The Ga-Li pair (Ga_Al–Li_Al) in AlN (charge -1, spin 1/2, about Cs symmetry, nucleus: N with 2 Al at 1.88 Å, 1 Ga at 1.93 Å and 1 Li at 2.36 Å, with the most spin) was studied in r2SCAN on HSE06 geometries, where its ¹⁴N nuclear quadrupole coupling constant equals 4.51 MHz and its Voronoi spin population of the atom equals 0.686 electrons.